First-principles data

Ga₂Se₅ in I4/m was studied in PET-MAD-S 1.6 (machine-learned potential), where its C44 equals 17.69 GPa, its Poisson's ratio from the Hill-averaged bulk and shear moduli equals 0.162, its longitudinal sound velocity v_l (polycrystalline) equals 3.267 km s⁻¹, its shear sound speed (polycrystalline) equals 2.075 km s⁻¹ and its Debye temperature (elastic) equals 231.6 K.

Within EAM (force field), MoTa₅W₄ in P4/mmm is found to have a C44 of 115.3 GPa, a Poisson's ratio from the Hill-averaged bulk and shear moduli of 0.316, a longitudinal sound velocity v_l (polycrystalline) of 4.639 km s⁻¹, a shear sound speed (polycrystalline) of 2.407 km s⁻¹ and a Debye temperature (elastic) of 313.4 K.

CuPt₂W in P4/mmm was studied in EAM (force field), where its C44 equals 71.98 GPa, its Poisson's ratio from the Hill-averaged bulk and shear moduli equals 0.383, its longitudinal sound velocity v_l (polycrystalline) equals 3.741 km s⁻¹, its shear sound speed (polycrystalline) equals 1.632 km s⁻¹ and its Debye temperature (elastic) equals 223.9 K.

ScPbIO6 in P312 was studied in MACE-MPA-0 (machine-learned potential), where its C44 equals 34.29 GPa, its Poisson's ratio from the Hill-averaged bulk and shear moduli equals 0.302, its longitudinal sound velocity v_l (polycrystalline) equals 4.842 km s⁻¹, its shear sound speed (polycrystalline) equals 2.579 km s⁻¹ and its Debye temperature (elastic) equals 344.8 K.

Within PET-MAD-S 1.6 (machine-learned potential), RuSi₂Zr₆ in P6̄2m is found to have a C44 of 66.18 GPa, a Poisson's ratio from the Hill-averaged bulk and shear moduli of 0.328, a longitudinal sound velocity v_l (polycrystalline) of 5.096 km s⁻¹, a shear sound speed (polycrystalline) of 2.578 km s⁻¹ and a Debye temperature (elastic) of 317.7 K.

Within rVV10, GeInTe₃ in P3̄1m is found to have a C44 of 8.18 GPa and a Poisson's ratio from the Hill-averaged bulk and shear moduli of 0.290.

AsCa₂Cs₂Sb in P4mm was studied in PBEsol, where its C44 equals 6.34 GPa, its Poisson's ratio from the Hill-averaged bulk and shear moduli equals 0.275, its longitudinal sound velocity v_l (polycrystalline) equals 2.941 km s⁻¹, its shear sound speed (polycrystalline) equals 1.638 km s⁻¹ and its Debye temperature (elastic) equals 160.4 K.

Ag₃In₃Zn in P6₃/mmc was studied in PET-OMAD-S (machine-learned potential) (remark: doubtful: the cell is unstable against strain in DFT), where its C44 equals 13.21 GPa, its Poisson's ratio from the Hill-averaged bulk and shear moduli equals 0.438, its longitudinal sound velocity v_l (polycrystalline) equals 3.025 km s⁻¹, its shear sound speed (polycrystalline) equals 1.006 km s⁻¹ and its Debye temperature (elastic) equals 126.2 K.